Q: What does DFT (PBEsol) give for Lu2YCu [P4/mmm]?
A: The average volume per atom is 24.0 Å^3/atom.

Q: What does DFT (r2SCAN) give for Sc6N2H7 [P-31m]?
A: The average volume per atom is 10.0 Å^3/atom.

Q: What does r2SCAN+rVV10 give for Li3HgN [Pm-3m]?
A: The average volume per atom is 13.0 Å^3/atom.

Task: estimate the DFT (r2SCAN) result for Sr2La2Sb3 [I-4].
Answer: average volume per atom 34.3 Å^3/atom